* single Cu adatom at a B-type step on Cu(111) with Ni in every other edge site: transition-state theory on r2SCAN+rVV10 (remark: this method missed its lab check on barriers; the added element's arrangement is assumed; only a scale, as the barrier is under 3 kT) rate per path of hopping on the terrace (25 °C) 1.3e+11 s⁻¹, rate per path of hopping on the terrace (100 °C) 2.2e+11 s⁻¹, rate per path of hopping on the terrace (250 °C) 4.1e+11 s⁻¹, rate per path of hopping on the terrace (400 °C) 5.8e+11 s⁻¹